Simulation summary

- copper (Cu) in Fm-3m, substitutional Co-F pair (both on Cu sites), 108-site supercell, r = 4.61 Å, lattice-site spacing 4.37 Å, no neighbours of the host in common: r2SCAN (remark: a lower filling of the d orbitals may be missing) magnetic moment of Co 1.87 μB, magnetic moment of F 0.00 μB
- ScAl in Pm-3m, cobalt diffusing by the vacancy mechanism, occupying the Sc lattice site, associated with a missing Sc atom: optB86b-vdW on r2SCAN geometries magnetic moment of Co (at the transition state) 0.45 μB